{"compound": "bare monoclinic ZrO2(-111)", "system": "Si atom (in SiH3; bonded to 3 H, and to O of the surface) of reacted Si2H6 (split into SiH3 (on O) and SiH3 (on Zr)), coverage 0.75 per nm²", "method": "HSE06 ΔSCF on r2SCAN+rVV10 geometries", "remark": "not checked against measurements; other products may be lower", "Si 2p3/2 BE shift (reference: Si attached to Si and 3 H in Si2H6 vapor) [eV]": -0.35}
{"compound": "amorphous indium gallium zinc oxide with an atomic ratio of In:Ga:Zn = 10:1:1", "system": "O atom (bonded to 4 In; 3.99 Å from the defect) at interstitial H (charge -1; as H on metal; nearest metals Zn at 1.8 Å, In at 2.0 Å, In at 2.1 Å, Zn at 3.2 Å and In at 3.3 Å)", "method": "HSE06 on r2SCAN geometries", "remark": "such values missed their lab check; a learned potential made the glass; usually not the lowest form at this charge", "¹⁷O quadrupolar coupling constant C_Q [MHz]": -0.95}
{"compound": "freestanding (101)-oriented nonpolar Pbcn HfO2 thin film with a thickness of 3 cation layers", "system": "4.9 x 5.7 x 5.2 Å reference cell for hkl, uncovered surfaces", "method": "r2SCAN+rVV10", "remark": "not checked against measurements; the film left that phase as it relaxed, and what it became depends on the search", "mean cation Bader charge QB in cation layer 1 from the surface, averaged over the upper and lower faces [e]": 2.59, "mean cation Bader charge QB in cation layer 2 from the surface, averaged over the upper and lower faces [e]": 2.62}
{"compound": "amorphous indium gallium zinc oxide with an atomic ratio of In:Ga:Zn = 2:2:1", "system": "O atom (bonded to 3 In and 1 Ga; 3.37 Å from the defect) at interstitial H (charge -1; as H on metal; nearest metals Zn at 1.9 Å, In at 1.9 Å, In at 2.1 Å, In at 3.2 Å and In at 3.3 Å)", "method": "LAK on r2SCAN geometries", "remark": "such values missed their lab check; a learned potential made the glass; usually not the lowest form at this charge", "¹⁷O quadrupolar coupling constant C_Q [MHz]": 2.11}
{"compound": "pristine Ru(0001)", "system": "reaction nPrCOOH → C4H7O2* + H* (by O-H scission; nPrCOOH = butanoic acid), simulation cell cross-section 1.01 nm²", "method": "rev-vdW-DF2//r2SCAN+rVV10", "remark": "r2SCAN+rVV10 missed its lab check on barriers", "activation energy Ea referenced to the adsorbed state [eV]": 0.39, "apparent barrier (transition state vs. separated reactants) [eV]": -0.66}
{"compound": "a 2-atom Ru cluster on monolayer 1T-PtSe2", "system": "unreacted with the surface", "method": "HSE06+D3(BJ)//r2SCAN+rVV10", "remark": "the same calculation in r2SCAN+rVV10 missed its lab check; rests on an intact structure that is metastable against reacting with the surface; its magnetic state differs between methods", "energy of the heaped or upright form less the flat-lying form [eV]": 0.80}
{"compound": "wurtzite AlN with In on 25% of the cation sites, with the dopants filling whole columns along c", "system": "stress-free, Al36In12N48 cell, single domain", "method": "r2SCAN+rVV10", "remark": "not checked against measurements", "C11 [GPa]": 345, "C12 [GPa]": 136, "C13 [GPa]": 105, "C33 [GPa]": 345, "C44 [GPa]": 97}
{"compound": "α-AlF3(01-12) with an added AlF3 monomer", "system": "ligand transfer F* + AlCl(CH3)2 → CH3* + AlFCl(CH3), which hands CH3 to the added Al atom (originally bonded to 5 F; already with 2 CH3 in place of as many F), 1.92 nm^2 surface supercell", "method": "r2SCAN+rVV10", "remark": "other bonds change too", "ZPVE correction to ΔE_rxn (separated products relative to separated reactants) [eV]": 0.00}
{"compound": "gaseous GaCl", "system": "name: gallium monochloride", "method": "r2SCAN-D4//ωB97X-D3(BJ)", "remark": "this method's mean absolute error is over its lab check's limit", "vertical IP [eV]": 9.93}
{"compound": "aqueous conversion of [Ce(C2H3O2)(H2O)7]²⁺ (tricapped trigonal prismatic, doublet, ligand bound by 2 carboxyl O) to [Ce(C2H3O2)(H2O)8]²⁺ (capped square antiprismatic, doublet, ligand bound by 1 carboxyl O)", "system": "balanced by liquid water; ligand, in any protonation state: acetate", "method": "ωB97M-V/SMD//B3LYP-D4 with no outer waters", "remark": "not checked against measurements", "ΔG°(25 °C) [kJ mol⁻¹]": 4.5}
{"compound": "the gas-phase dissociation SiEtCl3 → SiEtCl2 + Cl", "method": "ωB97M-V//ωB97X-D3(BJ)", "remark": "not checked against measurements", "energy required to break the bond at T = 0 K [eV]": 4.88}
{"compound": "alpha-Al2O3", "space_group": "R-3c", "system": "Ge on Al's site next to a vacancy of O, in its lowest form at each charge", "method": "HSE06", "remark": "not checked against measurements", "lowest principal elastic dipole moment at charge +1 and EF = Ev (positive sign: defect expands the lattice) [eV]": -4.5, "intermediate principal value of the force dipole tensor (elastic dipole, positive for dilation of the crystal) in the +1 charge state, EF at the valence band top [eV]": 2.7, "maximum eigenvalue of the elastic dipole tensor Pij for q = +1 and EF = E_VBM (positive = expansive) [eV]": 7.6}